Calculated properties

DFT-PBEsol predicts that CoNi2Cu3Sn2 [Pm] (under uniaxial strain of -1.5% in the [100] direction) has a d_max from Co to its first coordination shell of 2.774 Å and an average Poisson strain of 0.538 %.
vdW-DF-cx gives C15 CaAl2 [Fd-3m] a density of states within about 0.2 eV of the Fermi energy of 0.456 states/eV per atom.
PBE0@PBE predicts that CdAl4O7 [C2/c] has a theoretical bandgap energy of 5.62 eV.
SevenNet-l3i5+D3(BJ) (machine-learned potential) gives ScIn3O6 [R-3] a V/N of 12.7 A^3/atom.
SevenNet-0 (machine-learned potential) gives AlNbO4 [P-4m2] (remark: without LO-TO splitting) an ω_max(Γ) of 700 cm^-1.
HSE06@PBE gives Ag2PbGeTe4 [Ama2] a theoretical bandgap energy of 1.00 eV.
DFT-PBE predicts that VNbCN [Pmm2] has a density of states within about 0.2 eV of the Fermi energy of 0.540 states/eV per atom.
DFT-HSE06 predicts that WMoSe2Te2 [P-6m2] has a theoretical bandgap energy of 1.08 eV.